Simulation summary

Calculations on PtSrBr6 (No. 166) with r2SCAN+rVV10 yield a conduction-band effective mass of 0.31 m_0.
With r2SCAN, from the optical spectrum, we obtain for Cd4Sr (No. 74) a plasma frequency ω_p of the free electrons of 5.44 eV.
Calculations on AuSn2 (Pa-3) with a learned potential, harmonic, on a structure that the potential relaxed and DFT didn't yield a MLIP-predicted lowest ω_opt(Γ) (< 0 if imaginary) of 32 cm-1, an ω_max(Γ) (MLIP, no LO-TO splitting) of 161 cm-1, a lowest cell-doubling zone-boundary phonon frequency (MLIP, imaginary modes shown as negative) of 19 cm-1, an imaginary soft-mode frequency from an ML potential (most negative value, 0 if none) of -7 cm-1 and an upper limit of the phonon spectrum predicted by an ML potential of 161 cm-1.
Calculations on Li2HgCd (F-43m) with isotropic Eliashberg theory in PBEsol yield an isotropic Eliashberg T_c of 0.7 K.